Calculated properties

hybrid DFT (HSE06) run on Al vacancy close to the Al0.25Ga0.75N(0001)/Al2O3 interface, depth 3.4 Å in Al0.25Ga0.75N, interface 1 = Ga-polar (0001) Al0.25Ga0.75N meeting Al2O3, 4 N nearest neighbours (remark: one site in one model; a metastable level; the defect moves or rebonds away from this site; this method missed its lab check; includes rebonding) finished: Franck–Condon (vertical) charge transition level, +3 → +2, above the Al0.25Ga0.75N valence band edge = 2.09 eV, Franck-Condon shift in the final state of the +3 → +2 charge transition = 1.19 eV, Franck–Condon (vertical) charge transition level, +2 → +3, above the Al0.25Ga0.75N valence band edge = 0.00 eV, Franck-Condon shift in the final state of the +2 → +3 charge transition = 0.90 eV, ΔQ (+3/+2) = 6.8 amu^½ Å